Calculated properties

Formula, Space group, Theory, Result
Ni3AuGe6, R-3m, r2SCAN meta-GGA, number of electrons in occupied 3d states per Ni atom 8.9; mean energy of the filled nickel 3d states measured from the Fermi level -2.64 eV; number of electrons in occupied 5d states per Au atom 9.6; mean energy of the filled gold 5d states measured from the Fermi level -5.07 eV; number of electrons in occupied 4s states per Ge atom 1.5; mean energy of the filled germanium 4s states measured from the Fermi level -8.89 eV
La4PtAg3, P4/mmm, r2SCAN meta-GGA, number of electrons in occupied 5d states per La atom 2.2; mean energy of the filled lanthanum 5d states measured from the Fermi level -2.01 eV; number of electrons in occupied 4f states per La atom 0.2; mean energy of the filled lanthanum 4f states measured from the Fermi level -1.82 eV; number of electrons in occupied 5d states per Pt atom 8.9; mean energy of the filled platinum 5d states measured from the Fermi level -3.33 eV
Cs2CrBr6, Fm-3m, r²SCAN+U+rVV10, number of electrons in occupied 5p states per Cs atom 6.0; mean energy of the filled cesium 5p states measured from the Fermi level -6.30 eV; number of electrons in occupied 3d states per Cr atom 4.5; mean energy of the filled chromium 3d states measured from the Fermi level -1.77 eV; number of electrons in occupied 4p states per Br atom 5.4; mean energy of the filled bromine 4p states measured from the Fermi level -1.27 eV
Li3BaReN3, R-3, r2SCAN meta-GGA, number of electrons in occupied 5p states per Ba atom 5.9; VBM-referenced center of mass of the occupied Ba 5p partial DOS -13.24 eV; number of electrons in occupied 5d states per Re atom 5.0; VBM-referenced center of mass of the occupied Re 5d partial DOS -4.59 eV; number of electrons in occupied 2p states per N atom 4.4; VBM-referenced center of mass of the occupied N 2p partial DOS -3.79 eV
CsAgGa2I8, P-3, r²SCAN+rVV10, number of electrons in occupied 4p states per Ga atom 1.8; number of electrons in occupied 5p states per I atom 5.3; VBM-referenced center of mass of the occupied I 5p partial DOS -1.70 eV
beta-Li3PO4, -, r2SCAN meta-GGA, number of electrons in occupied 3p states per P atom 1.1; VBM-referenced center of mass of the occupied P 3p partial DOS -4.55 eV; number of electrons in occupied 2p states per O atom 5.2; VBM-referenced center of mass of the occupied O 2p partial DOS -2.19 eV
HfIrGe, P-62m, r2SCAN meta-GGA, number of electrons in occupied 5d states per Hf atom 2.9; mean energy of the filled hafnium 5d states measured from the Fermi level -3.36 eV; number of electrons in occupied 5d states per Ir atom 8.0; mean energy of the filled iridium 5d states measured from the Fermi level -3.58 eV; number of electrons in occupied 4s states per Ge atom 1.3; mean energy of the filled germanium 4s states measured from the Fermi level -9.83 eV
Rb2EuGaSi4O12, C2/c, r2SCAN meta-GGA, number of electrons in occupied 4p states per Rb atom 6.0; VBM-referenced center of mass of the occupied Rb 4p partial DOS -9.21 eV; number of electrons in occupied 5d states per Eu atom 1.1; VBM-referenced center of mass of the occupied Eu 5d partial DOS -2.92 eV; number of electrons in occupied 4f states per Eu atom 6.2; VBM-referenced center of mass of the occupied Eu 4f partial DOS -0.75 eV
NbFeIrAl, F-43m, r2SCAN meta-GGA, number of electrons in occupied 4d states per Nb atom 4.2; mean energy of the filled niobium 4d states measured from the Fermi level -3.39 eV; number of electrons in occupied 3d states per Fe atom 6.9; mean energy of the filled iron 3d states measured from the Fermi level -1.94 eV; number of electrons in occupied 5d states per Ir atom 8.0; mean energy of the filled iridium 5d states measured from the Fermi level -3.84 eV
PrCd3P3, P63/mmc, r2SCAN meta-GGA, number of electrons in occupied 5d states per Pr atom 2.1; number of electrons in occupied 4d states per Cd atom 10; VBM-referenced center of mass of the occupied Cd 4d partial DOS -8.99 eV; number of electrons in occupied 3p states per P atom 4.5; VBM-referenced center of mass of the occupied P 3p partial DOS -2.68 eV
KHg2RhF8, P2/m, r2SCAN meta-GGA, number of electrons in occupied 3p states per K atom 6.0; VBM-referenced center of mass of the occupied K 3p partial DOS -11.25 eV; number of electrons in occupied 5d states per Hg atom 9.9; VBM-referenced center of mass of the occupied Hg 5d partial DOS -5.39 eV; number of electrons in occupied 4d states per Rh atom 7.0; VBM-referenced center of mass of the occupied Rh 4d partial DOS -1.87 eV
LuIrSn, P-62m, r2SCAN meta-GGA, number of electrons in occupied 5d states per Lu atom 2.2; mean energy of the filled lutetium 5d states measured from the Fermi level -2.88 eV; number of electrons in occupied 4f states per Lu atom 14; mean energy of the filled lutetium 4f states measured from the Fermi level -4.68 eV; number of electrons in occupied 5d states per Ir atom 8.1; mean energy of the filled iridium 5d states measured from the Fermi level -2.57 eV